Computed values

tetragonal TaTiSi2P2 (P4mm)
functional: PET-OMAD-S (machine-learned potential)
c44: 91.97 GPa
Voigt-Reuss-Hill Poisson ratio ν_VRH: 0.221
longitudinal acoustic velocity (polycrystalline average): 6.759 km/s
isotropic aggregate V_S: 4.047 km/s
elastic Debye temperature θ_D: 545.9 K

hexagonal Y5Mg (P-6m2)
functional: PET-OMAD-S (machine-learned potential)
c44: 19.96 GPa
Voigt-Reuss-Hill Poisson ratio ν_VRH: 0.277
longitudinal acoustic velocity (polycrystalline average): 3.708 km/s
isotropic aggregate V_S: 2.059 km/s
elastic Debye temperature θ_D: 219.2 K